Calculated properties

Na3TcBr7 (Cm) by r²SCAN+rVV10 -> nearest-neighbour Tc–Br distance 2.51 Å, nearest-neighbour Na–Br distance 2.75 Å
Nb14FeIr (P4/mmm) by r2SCAN -> nearest-neighbour Nb–Fe distance 2.80 Å, NN Nb–Nb separation 2.80 Å, nearest-neighbour Nb–Ir distance 2.81 Å
Ag2ZnAl3 (P63/mmc) by r2SCAN -> nearest-neighbour Zn–Al distance 2.70 Å, nearest-neighbour Ag–Al distance 2.78 Å
V2O3F3 (P1) by r²SCAN+U -> nearest-neighbour V–O distance 1.61 Å, nearest-neighbour V–F distance 1.89 Å
Sr4Pt4Si (P42/n) by r2SCAN -> nearest-neighbour Pt–Si distance 2.33 Å, nearest-neighbour Sr–Pt distance 3.10 Å
C9H9NO3S (P-1) by r²SCAN+rVV10 -> nearest-neighbour C–H distance 1.08 Å, nearest-neighbour C–O distance 1.22 Å, NN C–C separation 1.38 Å, nearest-neighbour C–N distance 1.40 Å, nearest-neighbour O–S distance 1.44 Å
Zr5Si3Bi (P63/mcm) by r2SCAN -> nearest-neighbour Zr–Si distance 2.68 Å, nearest-neighbour Zr–Bi distance 2.88 Å, NN Zr–Zr separation 2.92 Å
ScZr2Zn9 (R-3m) by r2SCAN -> NN Zn–Zn separation 2.55 Å, nearest-neighbour Zr–Zn distance 2.99 Å, nearest-neighbour Sc–Zn distance 3.00 Å